crystal; symmetry; functional; average volume per atom [Å³ per atom]
AuTcBr6; C2/m; r²SCAN+rVV10; 28.4
tetragonal Ba₂CuZn₃Ge₄; P-4m2; r²SCAN; 21.2